Q: What does GFN1-xTB (tight binding) give for rhombohedral C3Ge7Si4 (R3m, #160) ((0001) plane strained biaxially by +2.4%, remaining dimensions unchanged)?
A: The calculated band gap is 0.00 eV.